{"compound": "tetragonal BaLa2Mn6Si6", "space_group": "I4/mmm", "method": "r2SCAN", "average atomic basin volume of barium from Bader analysis [Å3]": 25.6, "average atomic basin volume of lanthanum from Bader analysis [Å3]": 21.4, "average atomic basin volume of manganese from Bader analysis [Å3]": 14.5, "average atomic basin volume of silicon from Bader analysis [Å3]": 22.9}
{"compound": "triclinic C20H34N2NiO4P2S4", "space_group": "P-1", "method": "r2SCAN+rVV10", "average atomic basin volume of sulfur from Bader analysis [Å3]": 30.8}
{"compound": "tetragonal RhPt6Cu2", "space_group": "P42/mnm", "method": "r2SCAN", "average atomic basin volume of rhodium from Bader analysis [Å3]": 13.7, "average atomic basin volume of platinum from Bader analysis [Å3]": 15.9, "average atomic basin volume of copper from Bader analysis [Å3]": 10.0}
{"compound": "RhPd3Pt4", "space_group": "Immm", "method": "r2SCAN", "average atomic basin volume of rhodium from Bader analysis [Å3]": 14.1, "average atomic basin volume of palladium from Bader analysis [Å3]": 14.3, "average atomic basin volume of platinum from Bader analysis [Å3]": 16.0}
{"compound": "Ba3Si6O9N4", "space_group": "P3", "method": "r2SCAN", "average atomic basin volume of barium from Bader analysis [Å3]": 24.9, "average atomic basin volume of silicon from Bader analysis [Å3]": 3.0, "average atomic basin volume of oxygen from Bader analysis [Å3]": 16.8, "average atomic basin volume of nitrogen from Bader analysis [Å3]": 16.4}
{"compound": "monoclinic Y3Pd2Cu", "space_group": "P21/m", "method": "r2SCAN", "average atomic basin volume of yttrium from Bader analysis [Å3]": 16.8, "average atomic basin volume of palladium from Bader analysis [Å3]": 28.9, "average atomic basin volume of copper from Bader analysis [Å3]": 24.4}
{"compound": "trigonal Nb2Ru4Zn3", "space_group": "P-3m1", "method": "r2SCAN", "average atomic basin volume of niobium from Bader analysis [Å3]": 12.8, "average atomic basin volume of ruthenium from Bader analysis [Å3]": 17.3, "average atomic basin volume of zinc from Bader analysis [Å3]": 11.8}
{"compound": "orthorhombic TiPd8Sb2", "space_group": "Immm", "method": "r2SCAN", "average atomic basin volume of titanium from Bader analysis [Å3]": 9.7, "average atomic basin volume of palladium from Bader analysis [Å3]": 17.0, "average atomic basin volume of antimony from Bader analysis [Å3]": 17.9}